Mg2AgGaTe3Se (space group Cc) by DFT-HSE06 => calculated band-gap energy 1.20 eV
Cl1 F1 Na1 (space group I4/mmm), ε_biax = +1.6% in the (110) plane by DFT-PBEsol => me* 0.91 mₑ